Simulation summary

## Ru/RuAl(100) adlayer system with atomic Ru on the Al termination, in-plane cell area 1.07 nm²
rev-vdW-DF2 results
remark: lies above a mixture of thinner and denser layers in rev-vdW-DF2; the program warned about an electronic state
surface work function at 11.2 adsorbates/nm²: 4.90 eV
layer-averaged Bader charge of the adsorbates at a surface density of 11.2 nm⁻²: -0.80 e
surface work function at 13.0 adsorbates/nm²: 5.00 eV
layer-averaged Bader charge of the adsorbates at a surface density of 13.0 nm⁻²: -0.66 e

## clean Mo(110) surface after uptake of 1.2 Cl atoms/nm², surface area of 0.84 nm² per cell
r2SCAN+rVV10 results
remark: this method missed its lab check on level shifts
electronic work function: 4.60 eV
Δφ vs. the unmodified surface: -0.06 eV

## clean Cu(110) surface after uptake of 5.6 F atoms/nm², surface area of 0.72 nm² per cell
rev-vdW-DF2//r2SCAN+rVV10 results
remark: r2SCAN+rVV10 missed its lab check on level shifts
electronic work function: 6.58 eV
Δφ vs. the unmodified surface: 1.85 eV

## one Zr atom on free-standing graphene with a six-atom hole (one ring) whose 6 rim atoms are replaced by O, where it lands, in a periodic sheet of 66 atoms
r2SCAN+rVV10 results
Φ (atom side): 3.32 eV

## an adlayer of (CH3)3CN on Mo/N-terminated β-Mo2N(001), 1.62 nm² cell
rev-vdW-DF2 results
remark: a forced packing, past saturation
surface work function at 4.3 adsorbates/nm²: 2.96 eV
layer-averaged Bader charge of the adsorbates at a surface density of 4.3 nm⁻²: -0.73 e

## Nb adatom on free-standing graphene with a tetravacancy (one C and its three nearest neighbours removed), adsorption geometry, 68-atom sheet under periodic boundary conditions
r2SCAN+rVV10 results
Φ (atom side): 4.79 eV

## CuAl2 (space group I4/mcm), free-standing 0.99 nm thick (110) film, 9 atomic layers, both faces Al-terminated and cut 1.35 Å above the next Al layer, with 4.9 N atoms/nm² adsorbed in an ordered layer on the top face
RPBE on rescaled r2SCAN geometries results
remark: this method missed its lab check on elements' work functions
electron work function W, mean of the top and bottom sides: 4.32 eV

## Ru(0001) with O preadsorbed in 25% of the hcp hollows (2×2) after an uptake of 4.0 × 10¹⁴ F atoms/cm², surface area of 1.01 nm² per cell
RPBE//r2SCAN+rVV10 results
remark: r2SCAN+rVV10 missed its lab check on level shifts
electronic work function: 6.41 eV
Δφ vs. the unmodified surface: 1.41 eV

## O adatom layer on CoAl(110) terminated by both Al and Co atoms, in-plane cell area 0.91 nm²
rev-vdW-DF2 results
surface work function at 8.8 adsorbates/nm²: 6.02 eV
layer-averaged Bader charge of the adsorbates at a surface density of 8.8 nm⁻²: -1.46 e
surface work function at 11.0 adsorbates/nm²: 6.22 eV
layer-averaged Bader charge of the adsorbates at a surface density of 11.0 nm⁻²: -1.48 e

## an adlayer of atomic Cl on Al-terminated Al3Ti(110), 1.4 nm² cell
rev-vdW-DF2 results
remark: lies above a mixture of thinner and denser layers in rev-vdW-DF2
surface work function at 5.7 adsorbates/nm²: 5.35 eV
layer-averaged Bader charge of the adsorbates at a surface density of 5.7 nm⁻²: -0.83 e

## pseudomorphic Mg on O-terminated TiN(111) (1 ML O at the next N positions), film thickness 1 ML
r2SCAN+rVV10 results
remark: an idealized termination
electronic work function (EWF): 3.67 eV
closest film–substrate contact to O, first film layer: 2.02 Å
absolute Hirshfeld spin moment per atom of the top layer: 0.00 μB

## IrAl (space group Pm-3m), isolated [100] nanowire with a diameter of 1.17 nm, made, Al12Ir12 per period, 24 atoms in total
PBEsol on rescaled r2SCAN geometries results
remark: this method missed its lab check on elements' work functions
workfunction ϕ: 4.66 eV

## NiAl (space group Pm-3m), free-standing 0.72 nm thick (100) film, 5 atomic layers, both faces Al-terminated, with 6.1 Cl atoms/nm² adsorbed in an ordered layer on the top face
RPBE on rescaled r2SCAN geometries results
remark: this method missed its lab check on elements' work functions
electron work function W, mean of the top and bottom sides: 4.69 eV

## pseudomorphic Mo on Nb(110), 2 monolayers
r2SCAN+rVV10 results
electronic work function (EWF): 4.53 eV
closest film–substrate contact to Nb, first film layer: 2.78 Å
Bader partial charge per atom in the first layer: -0.13 e
absolute Hirshfeld spin moment per atom of the top layer: 0.00 μB
top-layer d-band centroid relative to the Fermi energy: -0.03 eV

## coherently strained Rh film on bare ZrN(100), film thickness 1 ML
r2SCAN+rVV10 results
electronic work function (EWF): 4.09 eV
closest film–substrate contact to N, first film layer: 2.02 Å
Bader partial charge per atom in the first layer: -0.43 e
absolute Hirshfeld spin moment per atom of the top layer: 0.47 μB
top-layer d-band centroid relative to the Fermi energy: -1.58 eV

## TiSi2 (space group Fddd), free-standing 0.79 nm diameter [001] nanowire, with a the shortest axis and c the longest, 30 atoms per repeat, as Ti10Si20
r2SCAN results
remark: this method missed its lab check on elements' work functions; partly reconstructed from the ideal cut; counted from a Fermi level inside its gap
workfunction ϕ: 3.95 eV

## adlayer of acac on Si-terminated NiSi2(111), 1.54 nm² cell, acac: acetylacetonate
rev-vdW-DF2 results
surface work function at 2.6 adsorbates/nm²: 3.02 eV
layer-averaged Bader charge of the adsorbates at a surface density of 2.6 nm⁻²: -1.20 e
surface work function at 4.6 adsorbates/nm²: 4.02 eV
layer-averaged Bader charge of the adsorbates at a surface density of 4.6 nm⁻²: -0.93 e
surface work function at 5.2 adsorbates/nm²: 4.58 eV
layer-averaged Bader charge of the adsorbates at a surface density of 5.2 nm⁻²: -0.88 e

## pseudomorphic Pt/Ta(110), 2 monolayers
r2SCAN+rVV10 results
electronic work function (EWF): 5.83 eV
closest film–substrate contact to Ta, first film layer: 2.64 Å
Bader partial charge per atom in the first layer: -0.51 e
absolute Hirshfeld spin moment per atom of the top layer: 0.00 μB
top-layer d-band centroid relative to the Fermi energy: -1.85 eV

## F/c-TaN(100) (cubic phase) with 5.2 F atoms nm⁻² adsorbed on the originally clean surface, surface area of 0.77 nm² per cell
r2SCAN+rVV10 results
remark: r2SCAN+rVV10's magnetism here may be an artefact; the starting surface has a lower form
electronic work function: 5.46 eV
Δφ vs. the unmodified surface: 2.34 eV

## pseudomorphic Ru/Ta(110), film thickness 1 ML
r2SCAN+rVV10 results
electronic work function (EWF): 4.35 eV
closest film–substrate contact to Ta, first film layer: 2.53 Å
Bader partial charge per atom in the first layer: -0.57 e
absolute Hirshfeld spin moment per atom of the top layer: 0.70 μB
top-layer d-band centroid relative to the Fermi energy: -1.24 eV

## an adlayer of CH3 on Al-terminated Al3Ta(110), 1.4 nm² cell
rev-vdW-DF2 results
remark: the surface itself rearranges; may be far too high, as forms that rebuild the surface were set aside
surface work function at 12.9 adsorbates/nm²: 4.49 eV
layer-averaged Bader charge of the adsorbates at a surface density of 12.9 nm⁻²: -0.75 e

## pseudomorphic Ti/W(110), film thickness 1 ML
r2SCAN+rVV10 results
electronic work function (EWF): 4.10 eV
closest film–substrate contact to W, first film layer: 2.70 Å
Bader partial charge per atom in the first layer: 0.51 e
absolute Hirshfeld spin moment per atom of the top layer: 1.13 μB
top-layer d-band centroid relative to the Fermi energy: 1.40 eV

## WSi2 (tungsten disilicide) (space group I4/mmm), isolated 0.68 nm thick (110) slab, 3-atomic-layer slab, ordered O adsorption on the top side at a coverage of 5.6 × 10¹⁴ atoms/cm²
r2SCAN results
remark: this method missed its lab check on elements' work functions
electron work function W, mean of the top and bottom sides: 4.61 eV

## VSi2 (space group P6222), free-standing 0.21 nm thick (0001) film, 1 atomic layer
RPBE on rescaled r2SCAN geometries results
remark: this method missed its lab check on elements' work functions
workfunction ϕ: 4.58 eV

## pseudomorphic Ta/Au(100), film thickness 1 ML
r2SCAN+rVV10 results
electronic work function (EWF): 4.97 eV
closest film–substrate contact to Au, first film layer: 2.84 Å
Bader partial charge per atom in the first layer: 0.59 e
absolute Hirshfeld spin moment per atom of the top layer: 0.00 μB
top-layer d-band centroid relative to the Fermi energy: 0.65 eV

## CN(ads) on CoSi2(110), mixed Co–Si termination, in-plane cell area 1.21 nm²
rev-vdW-DF2 results
surface work function at 0.8 adsorbates/nm²: 5.09 eV
layer-averaged Bader charge of the adsorbates at a surface density of 0.8 nm⁻²: -1.37 e
surface work function at 3.3 adsorbates/nm²: 5.43 eV
layer-averaged Bader charge of the adsorbates at a surface density of 3.3 nm⁻²: -1.15 e
surface work function at 4.9 adsorbates/nm²: 6.01 eV
layer-averaged Bader charge of the adsorbates at a surface density of 4.9 nm⁻²: -0.96 e

## RhAl (rhodium aluminide) (space group Pm-3m), isolated [110] nanowire with a diameter of 1.83 nm, made, Al42Rh42 per period, 84 atoms in total
PBEsol on rescaled r2SCAN geometries results
remark: this method missed its lab check on elements' work functions
workfunction ϕ: 4.25 eV

## PtAl (space group P213), free-standing 0.24 nm thick (100) film, 2 atomic layers, both faces Al/Pt-terminated and cut 0.92 Å above the next Al/Pt layer
RPBE on rescaled r2SCAN geometries results
remark: this method missed its lab check on elements' work functions
workfunction ϕ: 4.80 eV

## coherently strained Hf film on bare ZrN(100), 2 monolayers
r2SCAN+rVV10 results
electronic work function (EWF): 4.19 eV
closest film–substrate contact to N, first film layer: 2.23 Å
absolute Hirshfeld spin moment per atom of the top layer: 0.49 μB
top-layer d-band centroid relative to the Fermi energy: 1.76 eV

## EtCp-covered NiSi(111) with Ni/Si termination, in-plane cell area 1.54 nm²
rev-vdW-DF2 results
surface work function at 2.6 adsorbates/nm²: 3.70 eV
layer-averaged Bader charge of the adsorbates at a surface density of 2.6 nm⁻²: -1.76 e
surface work function at 3.2 adsorbates/nm²: 3.73 eV
layer-averaged Bader charge of the adsorbates at a surface density of 3.2 nm⁻²: -1.31 e

## clean Pt(111) surface after uptake of 30.0 O atoms/nm², surface area of 0.80 nm² per cell
r2SCAN+rVV10 results
remark: a rebuilt layer, which a real surface needn't reach; r2SCAN+rVV10's magnetism here may be an artefact; this method missed its lab check on level shifts
electronic work function: 5.82 eV
Δφ vs. the unmodified surface: 0.03 eV

## pseudomorphic Ta/Mo(100), 3 monolayers
r2SCAN+rVV10 results
remark: the slab's magnetism may be an artefact
electronic work function (EWF): 4.33 eV
closest film–substrate contact to Mo, first film layer: 2.78 Å
Bader partial charge per atom in the first layer: 0.35 e
absolute Hirshfeld spin moment per atom of the top layer: 0.00 μB
top-layer d-band centroid relative to the Fermi energy: 0.78 eV